Calculated properties

When surface-hydroxylated m-ZrO₂(1̄11) having 4.5 bridging hydroxyls (OH) per nm² and then taking up 0.8 HF/nm² (surface unit cell of 1.33 nm²) is calculated with r²SCAN+rVV10 (remark: a rebuilt layer, which a real surface needn't reach), the initial-state mean Bader charge of the surface oxygen atoms that go on to bond 1 added H is -1.26 e, the mean atoms-in-molecules (AIM) Bader charge after the modification for surface O having 1 added H in its coordination shell is -1.24 e, the average backbond length to Zr before the modification for surface O bound to 1 of the added H (intact backbonds only) is 2.366 Å and the mean bond distance from surface O carrying 1 added H to its back-bonded Zr neighbours, intact bonds, after modification is 2.319 Å.

We ran r²SCAN+rVV10 on fluorinated α-Al2O3(0001), with 15.3 bridging F per nm², after adsorbing 2.9 HF per nm² (1.37 nm² cell) (remark: a rebuilt layer, which a real surface needn't reach) and found that its initial-state mean Bader charge of the surface aluminum atoms that go on to bond 1 added F is 2.60 e, its mean atoms-in-molecules (AIM) Bader charge after the modification for surface Al having 1 added F in its coordination shell is 2.61 e, its mean bond length before surface modification of the Al–F and Al–O backbonds that stay unbroken (surface Al that binds 1 of the added F atoms) is 1.900 Å and its bond distance averaged over the intact back bonds from surface Al carrying 1 added F to its F and O neighbors, after modification is 1.874 Å.

When OH-terminated β-Ga₂O₃(010) (5.8 terminal and 5.8 bridging groups per nm²) with 4.4 HF adsorbed per nm² (surface unit cell of 1.37 nm²) is calculated with r²SCAN+rVV10, the initial-state mean Bader charge of the surface gallium atoms that go on to bond 1 added F is 2.00 e, the mean atoms-in-molecules (AIM) Bader charge after the modification for surface Ga having 1 added F in its coordination shell is 2.08 e, the average backbond length to O before the modification for surface Ga bound to 1 of the added F (intact backbonds only) is 1.937 Å and the mean bond distance from surface Ga carrying 1 added F to its back-bonded O neighbours, intact bonds, after modification is 1.956 Å.

We ran r²SCAN+rVV10 on β-Si₃N₄(0001) with 6.0 NH₂ per nm² and 6.0 NH per nm², after exchanging 6.0 NH₂ per nm² for F (surface unit cell of 1.50 nm²) and found that its initial-state mean Bader charge of the surface silicon atoms that go on to bond 1 added F is 3.22 e, its mean atoms-in-molecules (AIM) Bader charge after the modification for surface Si having 1 added F in its coordination shell is 3.27 e, its average backbond length to N before the modification for surface Si bound to 1 of the added F (intact backbonds only) is 1.723 Å and its mean bond distance from surface Si carrying 1 added F to its back-bonded N neighbours, intact bonds, after modification is 1.709 Å.

When initially bare Si(100), with buckled dimers (p(2×2)), after adsorbing 1.7 Br per nm² (1.18 nm² cell) is calculated with r²SCAN+rVV10, the initial-state mean Bader charge of the surface silicon atoms that go on to bond 1 added Br is -0.02 e, the mean atoms-in-molecules (AIM) Bader charge after the modification for surface Si having 1 added Br in its coordination shell is 0.60 e, the average initial length of the Si–Si back bonds left unbroken by the modification, for surface Si atoms that bond to 1 added Br is 2.352 Å and the mean interatomic distance along intact Si–Si back bonds in the modified surface, for surface Si binding 1 added Br is 2.377 Å.

We ran r²SCAN+rVV10 on a rearranged configuration of F-bearing a-SiO₂ after HF adsorption at 2.8 molecules/nm² (surface unit cell of 1.45 nm²) (remark: a rebuilt layer, which a real surface needn't reach; one patch of a glass that a learned potential made) and found that its initial-state mean Bader charge of the surface silicon atoms that go on to bond 1 added F is 3.37 e, its mean atoms-in-molecules (AIM) Bader charge after the modification for surface Si having 1 added F in its coordination shell is 3.38 e, its average backbond length to O before the modification for surface Si bound to 1 of the added F (intact backbonds only) is 1.613 Å and its mean bond distance from surface Si carrying 1 added F to its back-bonded O neighbours, intact bonds, after modification is 1.601 Å.

We ran r²SCAN+rVV10 on initially clean NiAl(110) after adsorption of 4.3 Cl atoms per nm² (surface unit cell of 0.92 nm²) and found that its initial-state mean Bader charge of the surface nickel atoms that go on to bond 1 added Cl is -1.81 e, its mean atoms-in-molecules (AIM) Bader charge after the modification for surface Ni having 1 added Cl in its coordination shell is -1.48 e, its average backbond length to Al before the modification for surface Ni bound to 1 of the added Cl (intact backbonds only) is 2.448 Å and its mean bond distance from surface Ni carrying 1 added Cl to its back-bonded Al neighbours, intact bonds, after modification is 2.466 Å.

We ran r²SCAN+rVV10 on initially clean AlN(101̄0) after adsorption of 8.6 Cl atoms per nm² (surface unit cell of 0.93 nm²) (remark: a rebuilt layer, which a real surface needn't reach) and found that its initial-state mean Bader charge of the surface aluminum atoms that go on to bond 1 added Cl is 2.45 e, its mean atoms-in-molecules (AIM) Bader charge after the modification for surface Al having 1 added Cl in its coordination shell is 2.49 e, its average backbond length to N before the modification for surface Al bound to 1 of the added Cl (intact backbonds only) is 1.837 Å and its mean bond distance from surface Al carrying 1 added Cl to its back-bonded N neighbours, intact bonds, after modification is 1.892 Å.

When monolayer MoS₂ with F_S substitutions at a density of 2.9 nm⁻² (surface unit cell of 1.40 nm²) is calculated with r²SCAN+rVV10, the initial-state mean Bader charge of the surface molybdenum atoms that go on to bond 1 added F is 1.33 e, the mean atoms-in-molecules (AIM) Bader charge after the modification for surface Mo having 1 added F in its coordination shell is 1.36 e, the average backbond length to S before the modification for surface Mo bound to 1 of the added F (intact backbonds only) is 2.403 Å and the mean bond distance from surface Mo carrying 1 added F to its back-bonded S neighbours, intact bonds, after modification is 2.400 Å.

We ran r²SCAN+rVV10 on the initially bare amorphous InGaZnO₄ surface after substitution of 2 Cl for each of 6.0 O atoms per nm² (surface unit cell of 1.16 nm²) (remark: a rebuilt layer, which a real surface needn't reach; one patch of a glass that a learned potential made) and found that its initial-state mean Bader charge of the surface gallium atoms that go on to bond 1 added Cl is 1.91 e, its mean atoms-in-molecules (AIM) Bader charge after the modification for surface Ga having 1 added Cl in its coordination shell is 1.85 e, its average backbond length to O before the modification for surface Ga bound to 1 of the added Cl (intact backbonds only) is 1.878 Å and its mean bond distance from surface Ga carrying 1 added Cl to its back-bonded O neighbours, intact bonds, after modification is 1.866 Å.

We ran r²SCAN+rVV10 on initially clean Al(111) after adsorption of 21.8 H atoms per nm² (surface unit cell of 0.83 nm²) (remark: a rebuilt layer, which a real surface needn't reach) and found that its initial-state mean Bader charge of the surface aluminum atoms that go on to bond 1 added H is 0.01 e, its mean atoms-in-molecules (AIM) Bader charge after the modification for surface Al having 1 added H in its coordination shell is 0.44 e, its average initial length of the Al–Al back bonds left unbroken by the modification, for surface Al atoms that bond to 1 added H is 2.834 Å and its mean interatomic distance along intact Al–Al back bonds in the modified surface, for surface Al binding 1 added H is 2.828 Å.

When initially bare CoSi2(111), ending in a Si-Co-Si trilayer, after adsorbing 12.8 H per nm² (surface unit cell of 1.10 nm²) is calculated with r²SCAN+rVV10, the initial-state mean Bader charge of the surface cobalt atoms that go on to bond 1 added H is -1.02 e, the mean atoms-in-molecules (AIM) Bader charge after the modification for surface Co having 1 added H in its coordination shell is -0.99 e, the average backbond length to Si before the modification for surface Co bound to 1 of the added H (intact backbonds only) is 2.287 Å and the mean bond distance from surface Co carrying 1 added H to its back-bonded Si neighbours, intact bonds, after modification is 2.291 Å.

We ran r²SCAN+rVV10 on HCl-covered MgO(100) (8.5 HCl/nm², initially bare) (surface unit cell of 1.41 nm²) (remark: a rebuilt layer, which a real surface needn't reach) and found that its mean Bader charge before the modification, lifted surface Mg bonded to 4 Cl of the added atoms is 1.74 e and its mean Bader charge on the modified surface, lifted Mg bonded to 4 added Cl is 1.73 e.

We ran r²SCAN+rVV10 on initially clean Cu(100) after adsorption of 3.9 N atoms per nm² (surface unit cell of 1.01 nm²) and found that its initial-state mean Bader charge of the surface copper atoms that go on to bond 1 added N is -0.01 e, its mean atoms-in-molecules (AIM) Bader charge after the modification for surface Cu having 1 added N in its coordination shell is 0.22 e, its average initial length of the Cu–Cu back bonds left unbroken by the modification, for surface Cu atoms that bond to 1 added N is 2.503 Å and its mean interatomic distance along intact Cu–Cu back bonds in the modified surface, for surface Cu binding 1 added N is 2.548 Å.

When the hydroxylated monoclinic HfO₂(1̄11) surface bearing 2.3 terminal OH/nm² and 2.3 bridging OH/nm², after 0.8 OH/nm² were substituted by Cl (surface unit cell of 1.31 nm²) is calculated with r²SCAN+rVV10, the initial-state mean Bader charge of the surface hafnium atoms that go on to bond 1 added Cl is 2.72 e, the mean atoms-in-molecules (AIM) Bader charge after the modification for surface Hf having 1 added Cl in its coordination shell is 2.68 e, the average backbond length to O before the modification for surface Hf bound to 1 of the added Cl (intact backbonds only) is 2.174 Å and the mean bond distance from surface Hf carrying 1 added Cl to its back-bonded O neighbours, intact bonds, after modification is 2.147 Å.

When HCl-treated ZnO(101̄0) (wurtzite, bare before treatment, 4.5 molecules adsorbed per nm²) (surface unit cell of 1.34 nm²) is calculated with r²SCAN+rVV10, the initial-state mean Bader charge of the surface oxygen atoms that go on to bond 1 added H is -1.24 e, the mean atoms-in-molecules (AIM) Bader charge after the modification for surface O having 1 added H in its coordination shell is -1.26 e, the average backbond length to Zn before the modification for surface O bound to 1 of the added H (intact backbonds only) is 1.885 Å and the mean bond distance from surface O carrying 1 added H to its back-bonded Zn neighbours, intact bonds, after modification is 2.031 Å.